First-principles data

Q: What does r2SCAN meta-GGA give for La2LuScO6 [P21/c]?
A: The calculated direct gap E$_g$,dir is 4.535 eV.